First-principles data

SnPtS4, isolated sheet, +2% uniaxial strain along the shortest lattice vector | BLYP (remark: doubtful) | hole mass (harmonic mean over directions) 0.571 m_e
CsNaSnF6 (space group P3m1, #156) | DFT (LDA) (remark: doubtful) | hole mass (harmonic mean over directions) 6.065 m_e
Sc2TaNbO8 (space group P2) | vdW-DF2 (remark: doubtful) | hole mass (harmonic mean over directions) 2.708 m_e
CsSb2Se4 (space group P-1, #2), +3% biaxial strain parallel to (001), zero out-of-plane strain | DFT-PBEsol | hole mass (harmonic mean over directions) 0.833 m_e | energy relative to the unstrained cell 7.982 meV/atom | mean in-plane stress, positive in tension 1.327 GPa
cubic potassium cadmium fluoride | PBE+D4 (remark: doubtful) | hole mass (harmonic mean over directions) 0.965 m_e
MgZn2O3 (space group Cc), -4.5% uniaxial strain along [001], other dimensions held | optB88-vdW | hole mass (harmonic mean over directions) 0.823 m_e
ScInO3 (space group R-3c, #167) | DFT-PBE | hole mass (harmonic mean over directions) 0.780 m_e | shear modulus (Hill average) 57.20 GPa | Young's modulus (Hill average) 151.2 GPa | elastic constant C11 259.8 GPa | elastic constant C12 161.3 GPa
LiNbO3-type zinc metagermanate (space group R3c, #161), +1% (10-10) biaxial strain | DFT (LDA) | hole mass (harmonic mean over directions) 2.430 m_e | energy relative to the unstrained cell 2.220 meV/atom | mean in-plane stress, positive in tension 3.769 GPa
InGaAl2S6 (space group Cm, #8) | MS2 (remark: doubtful) | hole mass (harmonic mean over directions) 0.894 m_e
AsI3 (arsenic(III) iodide) (space group R-3, #148) | r2SCAN+D3(BJ) (remark: doubtful) | hole mass (harmonic mean over directions) 1.329 m_e
In3GaSe2S2 (space group P3m1, #156), -3.6% (0001) biaxial strain | DFT (LDA) | hole mass (harmonic mean over directions) 0.406 m_e
YCoO3 (yttrium cobaltite) (space group R3c, #161) | DFT-PBE (remark: doubtful) | hole mass (harmonic mean over directions) 2.962 m_e